When intermetallic NbFe3Al6 [#99] is calculated with r²SCAN, the heat of formation is -0.22 eV atom⁻¹. When MnFeRhSi (manganese iron rhodium silicide) [#216] is calculated with r²SCAN, the heat of formation is -0.42 eV atom⁻¹. When Sr2Na2NCl3 [#166] is calculated with PBE0, the heat of formation is -1.73 eV atom⁻¹. We ran r²SCAN on Sc3NiSi6 (scandium nickel silicide) [#71] (spin polarisation off) and found that its heat of formation is -0.62 eV atom⁻¹. We ran GGA-PBEsol on HoMgCu2Zn2 [Imm2] and found that its heat of formation is -0.27 eV atom⁻¹. When Be4OF6 [#146] is calculated with GGA-PBE, the heat of formation is -3.09 eV atom⁻¹. When CsSnBrCl2 [P4/mmm] is calculated with r2SCAN+rVV10, the heat of formation is -1.58 eV atom⁻¹. When NaCa2Tl [Fm-3m] is calculated with r²SCAN, the heat of formation is -0.30 eV atom⁻¹. When Fe2O3 (iron oxide) [#12] is calculated with r²SCAN, the heat of formation is -1.65 eV atom⁻¹. When Fe2O3 (trigonal, R-3c) is measured, the formation enthalpy is -822.2 kJ/mol (293 K). We ran r²SCAN on Li5CoN2 (lithium cobalt nitride) [#191] and found that its heat of formation is -0.41 eV atom⁻¹. We ran GGA-PBE on Li2MnF4 [Cmmm] and found that its heat of formation is -2.66 eV atom⁻¹. We ran r²SCAN on intermetallic SrMn4Bi5 [#187] and found that its heat of formation is -0.20 eV atom⁻¹. We ran r²SCAN on VRhPt [Cmcm] and found that its heat of formation is -0.53 eV atom⁻¹. When RbZnBe3F9 (rubidium zinc beryllium fluoride) [#188] is calculated with r²SCAN, the heat of formation is -3.28 eV atom⁻¹. When Mn2NF [I-42d] is calculated with r2SCAN+U, the heat of formation is -1.17 eV atom⁻¹. When CaAuSi (calcium gold silicide) [#44] is calculated with r²SCAN, the heat of formation is -0.74 eV atom⁻¹. We ran r2SCAN+U on FeSO5 [#2] and found that its heat of formation is -1.38 eV atom⁻¹. When Tl6SnI10 [P-31c] is calculated with r²SCAN, the heat of formation is -0.65 eV atom⁻¹. When LiK3GeO4 [#5] is calculated with GGA-PBE, the heat of formation is -1.74 eV atom⁻¹. We ran r2SCAN+rVV10 on Li2CoS2 (lithium cobalt sulfide) [#137] and found that its heat of formation is -0.99 eV atom⁻¹. We ran GGA-PBE on intermetallic Lu4Ni [#14] and found that its heat of formation is -0.20 eV atom⁻¹. When NaAgAl2Te4 (sodium silver aluminum telluride) [#82] is calculated with r2SCAN+rVV10, the heat of formation is -0.58 eV atom⁻¹. We ran r2SCAN+U on Mn2CrTaO6 [R3] and found that its heat of formation is -2.53 eV atom⁻¹. When Rb2Mn2OSe2 [I4/mmm] is calculated with r²SCAN, the heat of formation is -1.34 eV atom⁻¹.